Simulation summary

Ni2Pd3Fe3Mn2 (space group P4mm, No. 99), Pt on the Ni site (next to 4 Fe, 4 Mn and 4 Ni), with 25% platinum
functional: AM05
remark: not the ground state
mean density of states in a window of roughly ±0.4 eV centred on E_F: 0.912 states/eV per atom
spin polarization near E_F: -43.84 %
total spin moment m_s of the cell: 36.44 μ_B
max. atomic spin moment m_s: 3.624 μ_B

Ga2FeY8 (space group C2/m, No. 12)
functional: r2SCAN
mean density of states in a window of roughly ±0.4 eV centred on E_F: 0.851 states/eV per atom

Ba2HgIn (space group Immm)
functional: PBEsol
mean density of states in a window of roughly ±0.4 eV centred on E_F: 0.712 states/eV per atom
G_VRH: 15.99 GPa
VRH Young's modulus: 40.12 GPa
polycrystalline Poisson's ratio ν (Hill average): 0.255
longitudinal wave velocity of the polycrystalline aggregate: 2.649 km s⁻¹
polycrystalline transverse sound velocity: 1.520 km s⁻¹

Al4NiIr2Ru (space group P4mm, No. 99), Cu on the Ir site (14-fold site), substitution level 1/8
functional: r2SCAN+SOC
mean density of states in a window of roughly ±0.4 eV centred on E_F: 0.292 states/eV per atom

Zn2Ca (space group P6_3/mmc, No. 194), Ga on the Zn site (6-fold site), substitution level 1/24
functional: GAM
mean density of states in a window of roughly ±0.4 eV centred on E_F: 0.496 states/eV per atom

ordered Sn0.4Ge0.6 (space group Cm, No. 8), neutral Ge-on-Sn antisite (site 1 of 4), 30-site supercell
functional: HSE06
mean density of states in a window of roughly ±0.4 eV centred on E_F: 0.034 states/eV per atom

Ti6PtTe2 (space group P-62m), neutral Pt-on-Te antisite, 27-atom cell
functional: HSE06
mean density of states in a window of roughly ±0.4 eV centred on E_F: 0.586 states/eV per atom

PtNi2Ag3O6 (space group C2/m), neutral Ni-on-Ag antisite (site 1 of 2), 36-atom cell
functional: PBEsol
remark: doubtful
mean density of states in a window of roughly ±0.4 eV centred on E_F: 0.360 states/eV per atom
spin polarization near E_F: 74.54 %
total spin moment m_s of the cell: 7.975 μ_B
max. atomic spin moment m_s: 1.107 μ_B